| crystal | symmetry | case | method | remark | result |
|---|---|---|---|---|---|
| Ru(0001), with a quarter layer of O in hcp hollows (2×2) | - | C atom (bonded to 3 H and N; one of 3 alike) of intact adsorbed AlH3(NMe3), coverage 0.99 per nm² | RPBE ΔSCF on r²SCAN+rVV10 geometries | its lab check passed, but had no case like this; at best metastable, as a reacted form is lower; the hole is probably overscreened in this small cell | C 1s core-level binding energy relative to EF (calibrated against one experimental peak) 285.86 eV |
| interstitial molecular H2 in amorphous InGaZnO4 | - | mean over sites beside voids | r²SCAN + transition-state theory | a learned potential made the glass; not checked against measurements | decimal logarithm of the lowest-barrier H2 hopping rate per second at 100 °C, charge 0 -0.8; decimal logarithm of the lowest-barrier H2 hopping rate per second at 250 °C, charge 0 3.0; decimal logarithm of the lowest-barrier H2 hopping rate per second at 400 °C, charge 0 5.0 |
| dicobalt hexacarbonyl tert-butylacetylene adsorbed on Ir(111), with a quarter layer of O in fcc hollows (2×2) | - | molecular adsorption, coverage 0.98 nm⁻² | rev-vdW-DF2 | at best metastable, as a reacted form is lower in r2SCAN+rVV10 | shortest C-Ir bond length between adsorbate and surface 2.08 Å |
| interstitial H in amorphous In-Ga-Zn oxide (In:Ga:Zn = 2:2:1) | - | 168-atom sample no. 2 | r²SCAN | a learned potential made the glass; the activation energy is too high, to judge by measurements | minimax barrier for long-range diffusion starting at the lowest-energy site, charge state +1 1.42 eV |
| amorphous phase of In-Ga-Zn-O with 1:1:2 cation stoichiometry | - | O atom (bonded to 2 Ga and 1 Zn at 1.80 to 2.07 Å), sample 2, generated by quenching, no defect introduced | r²SCAN with semicore states | such values missed their lab check; a learned potential made the glass | oxygen-17 quadrupolar coupling C_Q 4.64 MHz |
| Ru_Rh in RhSi(011) (structure type MnP, Si termination, depth 0.8 Å) | - | lattice parameters b < a < c | BEEF-vdW on rescaled rev-vdW-DF2 geometries | the same calculation in rev-vdW-DF2 missed its lab check on pure metals | reaction energy ΔE for host + Ru(s) → Ru-substituted host + Rh(s) 0.73 eV; segregation energy E_seg with respect to the same type of site at a depth of 3.3 Å (negative if this site is favoured) 0.20 eV |
| TiI4(g) + 4 SiH2Cl2(g) → TiSi2(s) + 2 SiCl2(g) + 4 HCl(g) + 4 HI(g) | - | - | ωB97M-V with measured sublimation enthalpies and rev-vdW-DF2's formation energy of the solid | this method missed its lab check | enthalpy of reaction at 298 K 7.16 eV |
| B-doped Σ5 (310)[001] symmetric tilt grain boundary of bcc W | - | A = 0.79 nm² per solute | PBEsol | the same calculation in r2SCAN missed its lab check | segregation energy at the most stable site, relative to an interstitial site in bulk W (negative = favorable segregation) -4.24 eV |
| unsupported 4-cation-layer (001) slab cleaved from ferroelectric o-HfO2 (Pca21) | - | c is the polar axis, no adsorbates, in-plane lattice allowed to relax, areas and surface polarity labels refer to the as-cut slab | r²SCAN+rVV10 | not checked against measurements; the film left that phase as it relaxed, and what it became depends on the search | average bond length of 2-fold coordinated O at the negative polar surface 1.97 Å; mean atoms-in-molecules (AIM) charge per O atom bonded to 2 cations at the negative (P−) polar face -1.23 e; average bond length of 4-fold coordinated O at the negative polar surface 2.22 Å; mean atoms-in-molecules (AIM) charge per O atom bonded to 4 cations at the negative (P−) polar face -1.35 e |
| reaction Pt(CH3C(O)CHC(CH2)O)(acac)* → Pt(acac)* + CH3C(O)CHC(CH2)O* on Si-terminated PtSi(011) (axes b < a < c) | - | acac: acetylacetonate | harmonic transition-state theory on r²SCAN+rVV10//rev-vdW-DF2 | the same calculation in rev-vdW-DF2 missed its lab check on barriers; the barrier may be far too high, as the path may not begin at the reactant's lowest pose | log₁₀ of the forward rate constant kf (s⁻¹) at 200 °C 8.2; log₁₀ of the forward rate constant kf (s⁻¹) at 300 °C 9.1; log₁₀ of the forward rate constant kf (s⁻¹) at 400 °C 9.8; log10(k_rev/s⁻¹) at 300 °C, per site at unit coverages -1.8 |
| Y3Rh3Ga8 | No. 71 | structure optimized with r2SCAN, axes chosen so that c > b > a | r²SCAN + spin-orbit coupling | - | resistivity–mean free path product for transport along a, constant-λ approximation 19.3 ×10⁻¹⁶ Ω m²; ρ₀λ product along b (constant mean free path approximation) 17.1 ×10⁻¹⁶ Ω m²; resistivity–mean free path product for transport along c, constant-λ approximation 31.9 ×10⁻¹⁶ Ω m²; ρ·λ (constant-MFP model, with ρ taken as 3/Tr σ) 21.1 ×10⁻¹⁶ Ω m² |
| Y/Ta co-substituted Pca2₁ Hf0.5Zr0.5O2 (Y on 6.25% of cation sites, Ta on 6.25% of cation sites) | - | film orientation (001), biaxial strain -2%, alloy model: one Hf14Zr14Y2Ta2O64 SQS, domain state: single, tensor axes: 1 = long axis, 3 = P direction from the fluorite reference | LDA | not checked against measurements | C11 466 GPa; C22 409 GPa; C33 418 GPa; C23 157 GPa; C13 158 GPa; C12 213 GPa |
| amorphous phase of In-Ga-Zn-O with 3:1:2 cation stoichiometry | - | In atom (bonded to 6 O at 2.08 to 2.36 Å), sample 5, generated by quenching, no defect introduced | LAK on r²SCAN geometries | such values missed their lab check, which had only other elements; a learned potential made the glass | ¹¹⁵In C_Q -162 MHz |
| lone chlorine adatom on monolayer MoS2 | - | - | r²SCAN+rVV10 | this method missed its lab check on barriers | lowest hopping diffusion barrier 0.290 eV |
| methyl-functionalized amorphous SiO2 (model of SiOCH) with 2.8 Si-CH3/nm² and 1.4 OH/nm² | - | full inhibitor layer of butanoic acid (bound by nPrCOOH + OH* → C4H7O2* + H2O), 1.45 nm² surface unit cell, packing density 0.7 molecules/nm² | r²SCAN+rVV10 | another form might fill its gaps; one patch of a glass that a learned potential made; the slab may have a lower form | fractional coverage based on van der Waals radii 0.20; diameter of the largest gap in the layer 10.1 Å; mean h_top of the molecules, measured from the surface 2.2 Å |
| wurtzite AlN | P63mc | As on N's site, charge +2, 2 unpaired electrons | r²SCAN | rough, as its electronic state depends on the k-points | distance between As and its nearest Al neighbour 2.30 Å; k_stretch(As–Al) for the nearest Al 9.5 eV/Å²; 2nd shortest As-Al interatomic distance around As 2.32 Å; bond-stretching force constant between arsenic and its 2nd closest aluminum atom 8.1 eV/Å²; 3rd shortest As–Al interatomic distance 2.38 Å; k_stretch(As–Al) for the 3rd nearest Al 7.0 eV/Å² |
| neutral complex [Hf(HO2)(OH)3(H2O)2] in water | - | pentagonal bipyramidal, singlet, ligand bound by 1 O and 1 OH, protonated at coordinated O; ligand, in any protonation state: peroxide | ωB97M-V/SMD//B3LYP-D4 with 12 explicit outer waters | - | net intrinsic atomic orbital charge of the outer-sphere water molecules 0.06 e |
| amorphous In-Ga mixed oxide with a molar In-to-Ga ratio of 3:1 | - | O atom (bonded to 4 In; 2.44 Å from the defect) at interstitial H (charge -1; as a hydroxyl; nearest metals In at 2.6 Å, Ga at 2.6 Å, In at 2.8 Å, In at 2.8 Å and In at 3.1 Å) | HSE06 on r²SCAN geometries | such values missed their lab check; a learned potential made the glass; it may ionize in a larger cell; metals trap two of the electrons, and in HSE06 such forms are almost never as stable as charge +1; includes a lasting rearrangement of the glass | oxygen-17 quadrupolar coupling C_Q 2.83 MHz |
| gaseous Ir(EtCp) | - | - | PW6B95-D3(BJ)//ωB97X-D3(BJ) | strong spin-orbit coupling is left out | singlet–triplet splitting E(S) − E(T) 19.2 kJ/mol |
| zinc blende Al0.67Sc0.33N with O on 12.5% of the anion sites and compensating vacancies on 4.17% of the cation sites | - | stress-free, one quasi-random Al30Sc16N42O6 cell | r²SCAN+rVV10 | the same calculation in HSE06 missed its lab check | calculated band gap (counting any defect levels) 2.7 eV |
| the gas-phase ligand exchange Pt(acac)2 + Si2H6 → PtH(acac) + CH3C(O)CHC(CH3)OSiH2SiH3 | - | acac: acetylacetonate | transition-state theory with Eckart tunneling on ωB97M-V//ωB97X-D3(BJ) | not checked against measurements | log10 of the fraction of collisions leading to reaction at 100 °C (high-pressure limit) -17.8; log10 of the fraction of collisions leading to reaction at 200 °C (high-pressure limit) -15.0; log10 of the fraction of collisions leading to reaction at 300 °C (high-pressure limit) -13.2; log10 of the fraction of collisions leading to reaction at 400 °C (high-pressure limit) -11.9 |
| orthorhombic Pca2_1 ZrO2 doped with Si on 3.12% of the cation sites, with uncompensated vacancies on 1.56% of the O sites | - | zero pressure, single Zr31SiO63 SQS realization, uniform (no nucleation or domain walls) switching via Pbcm with through-plane O displacement past the cations | r²SCAN | not checked against measurements | activation barrier for ferroelectric switching 152.1 meV per formula unit; E_reversed − E_initial (dopants fixed in place) 15.4 meV per formula unit; spontaneous polarization Ps (half the switched charge along c) 72.0 μC/cm² |
| rearranged form of amorphous Si3N4 with NH2 and NH, after adsorbing 5.2 HF per nm² | - | removal of one surface atom as SiF4(g), 1.16 nm² cell | rev-vdW-DF2//r²SCAN+rVV10 | not checked against measurements; a rebuilt layer, which a real surface needn't reach; an upper bound; one patch of a glass that a learned potential made | E_removal (easiest site found, any ligands from the surface) 6.78 eV |
| PH(ads) → H(ads) + P(ads) on δ-Ni2Si(100) (Ni-terminated, cell axes b < a < c) | - | - | RPBE//rev-vdW-DF2 | not checked against measurements; the surface itself rearranges | surface reaction energy ΔE, each adsorbate in its own cell -0.53 eV |
| gaseous WH2Cl⁺ | - | triplet, cation of: chlorodihydridotungsten | r²SCAN-D4//ωB97X-D3(BJ) | the singlet is spin-contaminated, so the true gap is probably about twice this | singlet–triplet splitting ΔEST (singlet minus triplet, no ZPE) 0.26 eV |
| neutral Al atom interacting with a neutral Ir atom in vacuum | - | lowest-lying state found, classical elastic scattering, repulsive part of the interaction, vs. relative kinetic energy | scalar-relativistic PBE0 | not checked against measurements | transport cross section at 100 eV 3.83 Å²; transport cross section at 300 eV 2.38 Å²; transport cross section at 1000 eV 1.24 Å²; transport cross section at 3000 eV 0.629 Å² |
| perovskite-type SrTiO3 with 1 Sr atom and 1 O atom removed from a cell of 4 formula units | - | minimum-energy configuration among those sampled, fully optimized, P1 symmetry, a ≤ b ≤ c in pseudocubic notation, monodomain, clamped-cell response at 0 K | PBEsol | the same calculation in r2SCAN+rVV10 missed its lab check; functionals disagree over twofold along one direction; functionals disagree on whether it's polar; the cell is polar, so this may be a frozen ferroelectric's response; omits the quantum motion that keeps real SrTiO3 non-polar | min. principal dielectric constant (static) 19.1; intermediate principal static dielectric constant 37.3; max. principal static k-value 52.4 |
| surface-hydroxylated anatase TiO2(001) (4.7 OH_t/nm²) | - | surface O atom (bonded to H and Ti, and to Ti of the adsorbate; 0.3 Å above the adsorbate-free surface's top heavy atom) beside the adsorbed product of the step O-H* + O-Ti(NMe2)3* → (O)2Ti(NMe2)2* + HNMe2 (earlier: Ti(NMe2)4 binds at O-H and loses NMe2 as HNMe2), surface concentration Γ = 0.78 nm⁻² | r²SCAN+rVV10 | the real surface's full reconstruction is left out; the product may have lower forms | O–H bond length 0.96 Å; O–Ti bond length 1.98 Å; O–Ti bond length to the adsorbate 2.07 Å |
| SiMe3F adsorbed on Si(111), with one H on each top Si atom | - | molecular adsorption, coverage 0.87 nm⁻² | r²SCAN+rVV10 | not checked against measurements | adsorption energy, defined as E(adsorbate/surface) − E(surface) − E(free adsorbate) -0.25 eV |
| a-Ta2O5 (4.7 OH/nm²) | - | reaction O-[C3H9Si]* + HfCl4 → O-HfCl3* + [C3H9Si]Cl at a full inhibitor layer of (dimethylamino)trimethylsilane (bound by SiMe3(NMe2) + H* → SiC3H9* + C2H7N; 3.9 per nm²), 1.27 nm² supercell, gas pressure 10 Pa | transition-state theory on ωB97M-V//r²SCAN+rVV10 | not checked against measurements; a higher saddle may lie on the way; one patch of a glass that a learned potential made; the slab has a lower form; with estimated vibrations | Ea(from adsorbed state, 250 °C) in the Arrhenius rate law 2.43 eV; log10 k_fwd (k_fwd in s⁻¹, adsorbed reactant) at 250 °C -11.3; log10 of the reverse rate constant in s⁻¹ at 250 °C -2.1; log10 of the reactive sticking coefficient at 250 °C -24.3 |
| a-SiCN:H (39 at.% H, Si36N22C28H54) | - | reaction Si-CH3 + HF → Si-F + CH4 of one molecule with one Si-CH3 bond, site-averaged over 3 representative bonds | PBE0-D3(BJ) on r²SCAN+rVV10 geometries | the same calculation in r2SCAN+rVV10 missed its lab check on reaction energies; the glass is a bond-switching model | ΔE_rxn (vs. free molecule + empty glass, by-product removed to the gas phase, negative = favourable) -1.50 eV |
| interstitial H at the coincidence interface of tetragonal MoSi2(110) with Ru(0001) | - | 1 solute per 1.24 nm², 7:19 surface unit cell match, twist angle 4.2°, Ru strain 1.6% and 1.3% | RPBE | the same calculation in r2SCAN missed its lab check; an idealized interface, with no sites tried inside the Ru; the conductor would break within itself first | Rice-Wang embrittlement energy per solute atom, signed negative for embrittlers and positive for cohesion enhancers, solute ending up on the MoSi2 fracture surface -0.53 eV |